Computed values

optB88-vdW predicts that monoclinic PtIr$_2$TiSi$_4$ [Pm] has a near-Fermi-level density of states (DOS, window half-width ≈ 0.2 eV) of 0.475 states/eV per atom.